DFT results

Si vacancy near the interface of SiO2 on 4H-SiC(11-20), 2.3 Å deep in the 4H-SiC, measured from interface 1 | HSE (remark: one site in one model; the defect moves or rebonds away from this site; this method missed its lab check) | +2/+1 trap level above the valence band edge of 4H-SiC 1.10 eV | -1/-2 trap level above the valence band edge of 4H-SiC 2.92 eV